crystal  symmetry  case  theory  result
Ir3Fe  No. 123  ε_biax = +1.2% in the (110) plane  LDA  density of states within about 0.4 eV of the Fermi energy 1.116 states/eV per atom; largest local magnetic moment (spin contribution) 2.304 μB
MgCaBa2N8  No. 5  -  PBEsol  density of states within about 0.4 eV of the Fermi energy 0.492 states/eV per atom; Hill shear modulus 14.45 GPa; VRH-averaged elastic modulus E 39.06 GPa; maximum zone-centre vibrational frequency of the computational cell 1594 cm-1; Hill-averaged Poisson ratio 0.351; polycrystalline longitudinal elastic wave velocity v_l 3.958 km s⁻¹
VZrB4  No. 191  SL with (m, n) = (1, 1)  r2SCAN  density of states within about 0.4 eV of the Fermi energy 0.316 states/eV per atom; Drude ħω_p (rms average over x, y and z) 5.849 eV; free-carrier plasma energy in the ab plane 6.181 eV; Drude plasma frequency for light polarized along c 5.120 eV; product of resistivity and electron mean free path, averaged over directions 9.093 10⁻¹⁶ Ω m²; ρ_0λ within the basal plane 8.201 10⁻¹⁶ Ω m²
ZrAg4  I4/m  -  rVV10  density of states within about 0.4 eV of the Fermi energy 0.510 states/eV per atom
NbHf2Zr3N6  No. 156  -  r2SCAN+SOC  density of states within about 0.4 eV of the Fermi energy 0.330 states/eV per atom
NbTi3Hf2N6  No. 187  -  r2SCAN+rVV10  density of states within about 0.4 eV of the Fermi energy 0.325 states/eV per atom
Si5C  P-6m2  -  GFN1-xTB (tight binding)  density of states within about 0.4 eV of the Fermi energy 0.140 states/eV per atom
Ru2LaSiGeN  No. 107  -  r2SCAN  density of states within about 0.4 eV of the Fermi energy 0.399 states/eV per atom; maximum zone-centre vibrational frequency of the computational cell 895.2 cm-1